Li₄NiMn₃(PO₄)₄ (space group Pm, monoclinic); r2SCAN+U; electrons per atom (filled shells, Ni 3d): 8.2; band centre from the valence band top (filled shells, Ni 3d): -3.49 eV; electrons per atom (filled shells, Mn 3d): 5.2; band centre from the valence band top (filled shells, Mn 3d): -2.11 eV; electrons per atom (filled shells, P 3p): 1.1; band centre from the valence band top (filled shells, P 3p): -6.46 eV
BaRh₂P₄ (space group I4/mmm, tetragonal); DFT-r2SCAN; elastic constant (C11): 202 GPa; elastic constant (C12): 74.6 GPa; elastic constant (C13): 77.3 GPa; elastic constant (C33): 213 GPa; elastic constant (C44): 62.9 GPa; elastic constant (C66): 38.5 GPa